Ag$_5$Sn intermetallic (Cmmm, #65), (100) surface, 8.4 Å thin film / WC (remark: doubtful) / WF: 4.23 eV
scandium silver aluminum germanide (Sc$_3$AgAl$_3$Ge$_2$) (P-62m, #189), (10-10) surface, 17.5 Å thin film / BLYP / WF: 2.97 eV
CaIrIn4 (Pmma), (001) surface, 14.9 Å film / HSEsol / WF: 3.55 eV
yttrium copper oxide (Y$_2$CuO$_4$) (Cmce, #64), (110) surface, 12.3 Å thin film / DFT-PBEsol / WF: 4.75 eV